Calculated properties

r2SCAN+rVV10 predicts that the reaction O-Zr(NEtMe)3* + H → O-Zr(NEtMe)2(NMeCHMe)* + H2 (hydrogen abstraction by a radical; following O-H* + Zr(NEtMe)4 → O-Zr(NEtMe)3* + HNEtMe; the grafted Zr is bonded to one O and one OH of the surface) on OH-terminated α-cristobalite SiO2(101) with 4.9 OH nm⁻² as single silanols (in-plane supercell area of 1.63 nm²) (remark: the saddle may be that of another motion; so low a frequency is only rough) has a lower limit of the transition-state imaginary vibrational frequency of 116 cm^-1.